DFT results

When a lone Fe adatom at a step of Ta(110) whose edge runs along a close-packed row is calculated with r2SCAN+rVV10 (remark: this method missed its lab check on barriers; the slab's magnetism may be an artefact), the barrier for descending the step by a hop, from its upper edge is 1.238 eV and the barrier for descending the step by exchange, from its upper edge is 0.663 eV.